Computed values

[DFT-r2SCAN] amorphous multicomponent oxide with In, Ga and Zn cations in a mole ratio of 3:1:1, O atom (bonded to 3 In and 1 Zn; 3.06 Å from the defect) at an O vacancy holding two H (charge +2; as one H on metal and a hydroxyl; the missing O was bonded to 3 In and 1 Zn; nearest metals In at 2.1 Å, In at 2.2 Å, Zn at 2.7 Å, In at 2.7 Å and Zn at 2.9 Å) (remark: such values missed their lab check; a learned potential made the glass): quadrupole coupling C_Q of ¹⁷O = 1.46 MHz, field-gradient asymmetry η = 0.67
[r2SCAN with semicore states] amorphous multicomponent oxide with In, Ga and Zn cations in a mole ratio of 2:3:1, O atom (bonded to 2 Ga and 1 Zn at 1.83 to 1.93 Å), defect-free, quenched sample 7 (remark: such values missed their lab check; a learned potential made the glass): quadrupole coupling C_Q of ¹⁷O = 4.86 MHz
[DFT-r2SCAN] amorphous ternary oxide containing gallium and zinc in a mole ratio of 1 to 1, O atom (bonded to 1 Ga and 3 Zn; 2.95 Å from the defect) at interstitial H (charge +1; as a hydroxyl; nearest metals Ga at 2.4 Å, Zn at 2.5 Å, Ga at 2.6 Å, Zn at 3.1 Å and Zn at 3.1 Å) (remark: such values missed their lab check; a learned potential made the glass; includes a lasting rearrangement of the glass): quadrupole coupling C_Q of ¹⁷O = 1.90 MHz, field-gradient asymmetry η = 0.65
[r2SCAN with semicore states] amorphous ternary oxide containing indium and gallium in a mole ratio of 1 to 2, O atom (bonded to 2 In and 1 Ga at 1.85 to 2.16 Å), defect-free, quenched sample 5 (remark: such values missed their lab check; a learned potential made the glass): quadrupole coupling C_Q of ¹⁷O = 6.05 MHz
[HSE06 on r2SCAN geometries] amorphous ternary oxide containing indium and gallium in a mole ratio of 1 to 1, O atom (bonded to 1 In and 2 Ga; 2.06 Å from the defect) at an O vacancy (charge +2; the missing O was bonded to 1 In and 2 Ga; nearest metals Ga at 1.8 Å, In at 1.9 Å, Ga at 2.9 Å, Ga at 3.2 Å and In at 3.7 Å) (remark: such values missed their lab check; a learned potential made the glass): quadrupole coupling C_Q of ¹⁷O = 6.41 MHz
[LAK on r2SCAN geometries] amorphous In-Ga-Zn oxide (In:Ga:Zn = 1:4:1), O atom (bonded to 3 Ga; 2.50 Å from the defect) at interstitial H (charge -1; as H on metal; nearest metals Zn at 1.6 Å, Ga at 1.8 Å, Ga at 2.4 Å, Ga at 2.8 Å and Ga at 2.9 Å) (remark: such values missed their lab check; a learned potential made the glass; usually not the lowest form at this charge; includes a lasting rearrangement of the glass): quadrupole coupling C_Q of ¹⁷O = 4.72 MHz
[LAK on r2SCAN geometries] amorphous ternary oxide containing gallium and zinc in a mole ratio of 2 to 1, O atom (bonded to 2 Ga; to 3 Ga without the defect; 3.10 Å from the defect) at interstitial H (charge -1; as H on metal; nearest metals Ga at 1.6 Å, Zn at 2.1 Å, Ga at 2.3 Å, Ga at 2.9 Å and Ga at 3.1 Å) (remark: such values missed their lab check; a learned potential made the glass; usually not the lowest form at this charge; includes a lasting rearrangement of the glass): quadrupole coupling C_Q of ¹⁷O = 4.94 MHz
[HSE06 on r2SCAN geometries] amorphous Ga2O3, O atom (bonded to 3 Ga; 3.69 Å from the defect) at an O vacancy (charge 0; the missing O was bonded to 3 Ga; nearest metals Ga at 1.5 Å, Ga at 1.6 Å, Ga at 2.1 Å, Ga at 3.2 Å and Ga at 3.4 Å) (remark: such values missed their lab check; a learned potential made the glass): quadrupole coupling C_Q of ¹⁷O = 6.80 MHz